DFT results

Within DFT-HSE06, a neutral Sc monovacancy (site 3 of 3) in scandium gallium nitride (Sc5GaN6) in No. 12 (calculated in a cell of 36 atoms) is found to have a theoretical largest spacing between adjacent energy levels near the Fermi level of 1.697 eV and a theoretical E_LUMO − E_HOMO of 0.000 eV.

Sr substituting for Rb in Cs2RbK2CuSb2 in R-3m (1 in 4) was studied in DFT-r2SCAN (remark: doubtful: the result may have an error that comes from the set-up or the analysis), where its average distance from the dopant site to its 14 nearest neighbors equals 4.149 angstrom.

Within DFT-HSE06, the (010) facet of Al2Ga3N2P3 in No. 8 (film 5.3 angstroms in thickness) is found to have a surface energy γ of 0.99 J/m².

Within r²SCAN+SOC, the (100) facet of strontium iridium germanide (SrIrGe3) in No. 107 (film 6.7 angstroms in thickness) (remark: doubtful: it includes the strain energy of another functional's geometry) is found to have a surface energy γ of 0.94 J/m².

Within DFT-HSE06, the (010) surface of In2F3 in C2/m (8.6 Å film) is found to have an avg. NN distance rNN of 2.173 angstrom, a slab thickness between the outermost nuclei of 7.519 angstrom and a minimum interatomic distance of 2.081 angstrom.

Within DFT-r2SCAN, the (001) facet of nickel platinum fluoride (Ni2PtF8) in No. 12 (film 4.2 angstroms in thickness) (remark: not the ground state) is found to have an IP of 7.36 eV.

Within DFT-PBEsol, the (110) facet of intermetallic Nb3Ru4Al in No. 123 (film 10.8 angstroms in thickness) is found to have a density of states N(E) averaged over approximately EF ± 0.2 eV of 0.747 states/eV per atom.

Within DFT-r2SCAN, intermetallic Hf4RhPd3 in No. 6 is found to have a density of states N(E) averaged over approximately EF ± 0.4 eV of 0.711 states/eV per atom.

Within DFT-r2SCAN, Hf2SnGeO8 in I-4m2 is found to have an atomic volume of 12.2 Å3/atom.

Within DFT-HSE06, the (100) facet of intermetallic Co2Ni8Zn in No. 12 (film 6.1 angstroms in thickness) (remark: doubtful) is found to have a WF of 4.20 eV.

A neutral P monovacancy (site 1 of 3) in Ga4P3Sb in No. 156 (pure-element reservoirs, 32-atom supercell) was studied in DFT-HSE06 (remark: doubtful: it includes the strain energy of another functional's geometry), where its formation enthalpy equals 2.81 eV.

Within r²SCAN+SOC, TiRh2Sn in Immm is found to have a density of states N(E) averaged over approximately EF ± 0.4 eV of 0.544 states/eV per atom.

intermetallic Cs5CuBi2 in No. 166 was studied in DFT-PBEsol, where its atomic volume equals 44.5 Å3/atom.

scandium zirconium nitride (Sc5ZrN6) in No. 12 was studied in MACE-MPA-0 (machine-learned potential), where its atomic volume equals 11.6 Å3/atom.

Within DFT-HSE06, GaIn2PSb2 in No. 119 is found to have a theoretical bandgap of 0.35 eV.

Within DFT-HSE06, the neutral Si self-interstitial in iridium platinum silicide (IrPtSi) in No. 216 (pure-element reservoirs, 48-atom supercell) (remark: doubtful: it includes the strain energy of another functional's geometry) is found to have a formation enthalpy of -0.35 eV.